trigonal caesium hexafluorotitanate [P-3m1, trigonal]; HSE06; computed band gap: 7.29 eV
trigonal silver indium telluride [P-3m1, trigonal]; HSE06; computed band gap: 0.00 eV; vs measured: AgInTe2 (chalcopyrite, I-42d): band gap = 0.96 eV